Computed values

AM05 run on rhombohedral ordered GaP0.2As0.6Sb0.2 (R3m), +2.25% [11-20] uniaxial strain finished: strain energy = 3.419 meV/atom, applied uniaxial stress (σ > 0 for tension) = 2.077 GPa
AM05 run on cubic distrontium germanide (Sr2Ge) (Fm-3m), [111] axis strained by -1.5%, remaining dimensions unchanged finished: strain energy = 1.205 meV/atom, applied uniaxial stress (σ > 0 for tension) = -0.702 GPa
DFT-r2SCAN run on monoclinic MgGeP2O8 (C2/m), -2% [001] uniaxial strain finished: strain energy = 1.636 meV/atom, applied uniaxial stress (σ > 0 for tension) = -2.550 GPa
DFT-PBEsol run on rhombohedral ordered Sc0.5Al0.5N (R3m), biaxial ε_∥ = +3%, (0001) plane finished: strain energy = 21.07 meV/atom, ⟨σ_∥⟩ (tension positive) = 8.828 GPa
rVV10 run on monoclinic Se2S (C2), biaxially strained by +1% in the (010) plane, cell otherwise fixed (remark: doubtful: it relaxed to a cell whose proportions differ from the given one's by over 8%) finished: strain energy = 1.296 meV/atom, ⟨σ_∥⟩ (tension positive) = 0.790 GPa
DFT (LDA) run on monoclinic ordered In0.75Ga0.25P0.75As0.25 (Cm), biaxial ε_∥ = -2.4%, (001) plane finished: strain energy = 10.61 meV/atom, ⟨σ_∥⟩ (tension positive) = -3.012 GPa
Stillinger-Weber (force field) run on orthorhombic ordered ZnS0.4Se0.6 (Imm2), +2.4% [010] uniaxial strain finished: strain energy = 3.207 meV/atom, applied uniaxial stress (σ > 0 for tension) = 2.038 GPa
DFT-r2SCAN run on hexagonal AlRbPH (P63mc), biaxial ε_∥ = -1.5%, (0001) plane finished: strain energy = 3.483 meV/atom, ⟨σ_∥⟩ (tension positive) = -1.751 GPa
DFT-PBEsol run on NaCl-type tin selenide, -3% [111] uniaxial strain finished: strain energy = 3.797 meV/atom, applied uniaxial stress (σ > 0 for tension) = -1.438 GPa
DFT-PBEsol run on monoclinic TlK2RbBr4 (P2/m), biaxially strained by +3.6% in the (001) plane, cell otherwise fixed finished: strain energy = 9.423 meV/atom, ⟨σ_∥⟩ (tension positive) = 1.066 GPa
DFT-PBEsol run on MgZn3S2Se2 (R3m), +1% uniaxial strain along [0001] finished: strain energy = 0.678 meV/atom, applied uniaxial stress (σ > 0 for tension) = 1.012 GPa
DFT (LDA) run on trigonal RuHfI6 (P-31m), biaxially strained by +1.5% in the (0001) plane, cell otherwise fixed finished: strain energy = 1.464 meV/atom, ⟨σ_∥⟩ (tension positive) = 0.433 GPa
MACE-MPA-0+D3(BJ) (machine-learned potential) run on tetragonal ordered Mg0.5Cd0.25Zn0.25O (P4mm), biaxial ε_∥ = -1.5%, (001) plane finished: strain energy = 2.070 meV/atom, ⟨σ_∥⟩ (tension positive) = -2.055 GPa
DFT-r2SCAN run on RbAsS2 (Cc), +2% biaxial strain in the (010) plane finished: strain energy = 3.003 meV/atom, ⟨σ_∥⟩ (tension positive) = 0.707 GPa
PET-OMat-S (machine-learned potential) run on AlPS4 (I-4), +1.5% biaxial strain in the (001) plane, other dimensions held finished: strain energy = 1.253 meV/atom, ⟨σ_∥⟩ (tension positive) = 0.547 GPa
DFT (LDA) run on InGaSTe (Pm), +1% biaxial strain in the (001) plane finished: strain energy = 0.781 meV/atom, ⟨σ_∥⟩ (tension positive) = 0.488 GPa